First-principles data

Task: estimate the DFT (r2SCAN) result for an O atom (bonded to 1 In, 1 Ga and 1 Zn; 3.35 Å from the defect) at interstitial H (charge -1; as H on metal; nearest metals Zn at 1.7 Å, Zn at 1.8 Å, Zn at 2.9 Å, In at 3.0 Å and Ga at 3.6 Å) in low-density a-InGaZnO4 model with ρ = 5.24 g·cm⁻³ (remark: not checked against measurements; a learned potential made the glass; usually not the lowest form at this charge; includes a lasting rearrangement of the glass; without the cell's charged background, about 0.2 eV higher per unit of positive charge; with the core hole its sign may differ).
Answer: O 1s binding energy shift without final-state effects, relative to the O average in the defect-free film -0.10 eV and initial-state chemical shift of the O 1s XPS binding energy from the same atom's defect-free value 0.01 eV